{"formula": "Hg₂MgS₃", "sg": "Imm2", "xc": "r²SCAN+rVV10", "B_0 [GPa]": 61}
{"formula": "Sn₂InNaSb₄", "sg": "I-4", "xc": "r2SCAN meta-GGA", "B_0 [GPa]": 35}